CGeSi6(11-20) surface [No. 160], 7.4 Å film by BLYP (remark: doubtful: it includes the strain energy of another functional's geometry) → specific surface energy 1.04 J/m2
Au2CNV4(10-10) surface [No. 164], 5.0 Å film by PET-OMat-S (machine-learned potential) → specific surface energy 2.17 J/m2